DFT results

a (112̄0)-oriented Ti₂In₂N surface (space group No. 166) (10.9 Å film) was studied in HSE06, where its theoretical energy gap equals 0.00 eV.